crystal & case & functional & result \\
\hline
NO on Ru(0001) with 9.8 preadsorbed O atoms per nm² & periodic surface cell of 1.02 square nanometres & rev-vdW-DF2 & Bader net charge Q_ads -0.18 e; adsorption-induced work function change -0.16 eV; harmonic ν_max of the adsorbate 1824 1/cm \\
Ir(CO) adsorbed on Ir(100) & - & rev-vdW-DF2 & Bader net charge Q_ads -0.02 e; work function change upon adsorption at one adsorbate per 1.19 nm² -0.01 eV; harmonic ν_max of the adsorbate 1977 1/cm \\
COOH adsorbed on Rh(111) precovered with 1.3 hfac per nm² & 1.57 nm² cell, hfac: hexafluoroacetylacetonate & rev-vdW-DF2 & Bader net charge Q_ads -0.15 e; adsorption-induced work function change 0.02 eV; harmonic ν_max of the adsorbate 3087 1/cm \\
SiH2Cl adsorbed on Ni/Si-terminated NiSi(111) precovered with 1.3 iPr-amd per nm² & 1.54 nm² cell, iPr-amd: N,N'-diisopropylacetamidinate & rev-vdW-DF2 & Bader net charge Q_ads -0.22 e; adsorption-induced work function change 0.17 eV; harmonic ν_max of the adsorbate 2124 1/cm \\